Task: estimate the hybrid DFT (HSE06) result for PbUF<sub>6</sub> [Fm-3m, #225].
Answer: calculated energy gap 3.6 eV

Task: estimate the DFT (r2SCAN) result for La<sub>3</sub>AuAl<sub>3</sub>Ge<sub>2</sub> [P-62m, #189].
Answer: 400–700 nm absorption cross section per volume of a sphere in water in the small-particle limit 12 μm²/μm³ and 700–1350 nm absorption cross section per volume of a sphere in water in the small-particle limit 3.8 μm²/μm³

Q: What does r2SCAN+rVV10 give for BaCaPtAl [R3m]?
A: The bulk modulus B<sub>0</sub> is 26 GPa.

Q: What does DFT (r2SCAN) give for Sc<sub>2</sub>IrGa [P4/mmm, #123]?
A: The nearest-neighbour Sc–Ir distance is 2.80 Å and the nearest-neighbour Sc–Ga distance is 2.88 Å.

Task: estimate the DFT (r2SCAN) result for Ti<sub>5</sub>In<sub>4</sub> [I4/mmm, #139].
Answer: Ti 3d PDOS at E<sub>F</sub> (states/eV/Ti atom) 0.79, In 5s PDOS at E<sub>F</sub> (states/eV/In atom) 0.019 and In 5p PDOS at E<sub>F</sub> (states/eV/In atom) 0.16

Task: estimate the r2SCAN+U result for Mn<sub>3</sub>Sb(PO<sub>4</sub>)<sub>6</sub> [R3, #146].
Answer: average Bader volume per Mn atom 6.5 Å^3, average Bader volume per Sb atom 8.3 Å^3, average Bader volume per P atom 2.7 Å^3 and average Bader volume per O atom 14.9 Å^3

Task: estimate the DFT (r2SCAN) result for CaUS<sub>3</sub> [Pnma, #62].
Answer: conduction-band effective mass along b 2.9 m_0 and electron effective mass m<sub>e</sub>* along the a direction 6.9 m_0

Q: What does r2SCAN+rVV10 give for KGe3As3 [Pnma]?
A: The V<sub>zz</sub>(K) is -1.22 ×10²¹ V/m², the electric field gradient asymmetry η at the potassium nucleus is 0.20, the K quadrupolar coupling magnitude is 1.78 MHz and the highest K NQR frequency is 0.897 MHz.

Task: estimate the DFT (r2SCAN) result for La<sub>2</sub>ZnAl<sub>7</sub> [P-4m2, #115].
Answer: La 5d PDOS at E<sub>F</sub> (states/eV/La atom) 0.77, La 4f PDOS at E<sub>F</sub> (states/eV/La atom) 0.18, Zn 3d PDOS at E<sub>F</sub> (states/eV/Zn atom) 0.016 and Al 3p PDOS at E<sub>F</sub> (states/eV/Al atom) 0.24

Task: estimate the DFT (r2SCAN) result for YbPd<sub>2</sub>Sn [Fm-3m, #225].
Answer: volume magnetization μ<sub>0M</sub> 0.063 T and P(E<sub>F</sub>) -72 %

Q: What does DFT (r2SCAN) give for Ni<sub>6</sub>Zn<sub>5</sub>Ge [Cmmm, #65]?
A: The DOS(E<sub>F</sub>) is 0.51 per eV per atom.

Q: What does r2SCAN+rVV10 give for C6H14N4 [C2/c]?
A: The average Bader volume per C atom is 8.6 Å^3, the average Bader volume per H atom is 6.5 Å^3 and the average Bader volume per N atom is 13.2 Å^3.

Task: estimate the r2SCAN+rVV10 result for Rb<sub>2</sub>AuInBr<sub>6</sub> [P1, #1].
Answer: average Bader volume per Rb atom 29.4 Å^3, average Bader volume per Au atom 29.3 Å^3, average Bader volume per In atom 15.6 Å^3 and average Bader volume per Br atom 37.7 Å^3

Task: estimate the DFT (r2SCAN) result for Rh<sub>4</sub>Pd<sub>2</sub>In<sub>2</sub>C [P4/mmm, #123].
Answer: V<sub>zz</sub>(Pd) -3.76 ×10²¹ V/m², electric field gradient asymmetry η at the palladium nucleus 0.55, Pd quadrupolar coupling magnitude 59.9 MHz, highest Pd NQR frequency 17.1 MHz, V<sub>zz</sub>(In) 1.54 ×10²¹ V/m² and electric field gradient asymmetry η at the indium nucleus 0.00

Task: estimate the hybrid DFT (HSE06) result for Ti<sub>7</sub>Sn<sub>3</sub>O<sub>20</sub> [Cmmm, #65].
Answer: calculated E<sub>g</sub> (direct) 3.30 eV, calculated fundamental gap including spin–orbit effects 3.30 eV and calculated minimum vertical band gap in the presence of SOC 3.30 eV

Task: estimate the DFT (r2SCAN) result for Cr<sub>5</sub>MnSi<sub>2</sub> [P-4m2, #115].
Answer: plasma frequency 3.77 eV, Fermi velocity v<sub>F</sub> (rms) 3.15 ×10⁵ m/s, ρλ 11.4 ×10⁻¹⁶ Ω m², lowest plasma frequency ω<sub>p</sub> 3.57 eV, max. plasma freq. 4.14 eV and product of bulk resistivity and mean free path (ρ<sub>0λ</sub>) along the optimal axis 9.37 ×10⁻¹⁶ Ω m²